First-principles data

DFT (PBEsol) predicts that the band of the Ge-Cl stretch of Cl bonded to Ge (one mode per cell) at the reacting site after the step SiH3Cl(g) → SiH3* + Cl* (at neighbouring atoms of two dimers in one row (bare Ge and bare Ge)) on otherwise H-covered Si(001)-2×1 (2.4 nm² cell) (remark: the product may have lower forms) has an average length of the stretching bonds of 2.200 Å. rev-vdW-DF2 predicts that the band of the antisymmetric N-H stretch of weakly hydrogen-bonded NH2 bonded to Hf and Si (one mode per cell) at the reacting site before the step N-HfCl3* + NH3 → N-HfCl2(NH2)* + HCl (earlier: HfCl4 binds at N-H and loses Cl as HCl) on β-Si₃N₄(0001) surface terminated with 6.0 NH₂ and 6.0 NH per nm² (cell area 1.5 nm²) has an average length of the stretching bonds of 1.023 Å. r2SCAN+rVV10 gives the band of the C-H stretch of CH3 bonded to N (the higher in wavenumber of 2 such; 3 modes per cell) at the reacting site after the step O-H* + SiMe2(NMe2)2 → O-SiMe(NMe2)2* + CH4 on amorphous SiO2 with 4.1 OH per nm² (1.5 nm² cell) (remark: one small patch, and a learned potential made the glass; the product may have lower forms) an average length of the stretching bonds of 1.095 Å and a bond-projected interatomic force constant in Cartesian coordinates of 29.2 eV/Å². r2SCAN+rVV10 predicts that the band of the Mo-Cl stretch of Cl bonded to Mo (mixed with the motion of the slab's own bonds; one mode per cell) at the reacting site after the step MoO2Cl2 → MoO2Cl* + Cl* on bare AlN(10-10) (cell area 0.9 nm²) (remark: the product may have lower forms) has an average length of the stretching bonds of 2.277 Å and a bond-projected interatomic force constant in Cartesian coordinates of 14.5 eV/Å². r2SCAN+rVV10 gives the band of the Al-O stretch of OH bonded to Al (mixed with the bend of OH bonded to Al; motion of the slab's own bonds; the 2nd highest in wavenumber of 3 such; one mode per cell) on amorphous Al₂O₃ with 7.2 OH/nm² (cell area 1.1 nm²) (remark: one small patch, and a learned potential made the glass) an average length of the stretching bonds of 1.734 Å, a bond-projected interatomic force constant in Cartesian coordinates of 19.3 eV/Å² and a proportion of the band due to the named motion of 44 %.